| crystal | case | functional | remark | ⁶⁷Zn NMR quadrupolar coupling parameter C_Q [MHz] | asymmetry parameter η of the electric field gradient tensor |
|---|---|---|---|---|---|
| a-InGaZnO<sub>4</sub> (low density, 5.53 g/cc) | Zn atom (neighbours O at 1.95 and 2.02 Å; H at 1.75 Å; nearest metal In at 2.54 Å; 1.55 Å from the defect) at an O vacancy holding one H (charge -1; as H on metal; the missing O was bonded to 2 In, 1 Ga and 1 Zn; nearest metals Zn at 1.6 Å, In at 2.0 Å, In at 2.7 Å, Ga at 3.3 Å and Zn at 3.4 Å) | r²SCAN | such values missed their lab check; a learned potential made the glass; metals trap two of the electrons, and in HSE06 such forms are almost never as stable as charge +1; includes a lasting rearrangement of the glass | 37.3 | 0.26 |